First-principles data

- LaLuTa2O8 [C2]: r2SCAN+rVV10 heat of formation -3.55 eV atom⁻¹
- Hf2ZrTaSe2Te6 [P1]: DFT (LDA) (remark: doubtful: it includes the strain energy of another functional's geometry) heat of formation -0.80 eV atom⁻¹
- Mg4Zn4S7Se [P3m1]: BLYP (remark: doubtful: it includes the strain energy of another functional's geometry) heat of formation -1.19 eV atom⁻¹
- Sc2Al3N5 [Imm2]: DFT (PBEsol) heat of formation -1.49 eV atom⁻¹